* Al2UO6 in C2/m: DD-r²SCANH with spin-orbit coupling calculated bandgap energy 3.36 eV